Crystal; System; Functional; Remark; ε(+1/-1) − E_VBM, 4H-SiC [eV]
interstitial H near the interface of nitrided SiO2 on 4H-SiC(11-20); 3.8 Å into the 4H-SiC from interface 2, bonded to 1 C + 1 Si at charge +1, bonded to 3 Si at charge -1; HISS; "one site in one model; the same calculation in HSE06 missed its lab check"; 2.16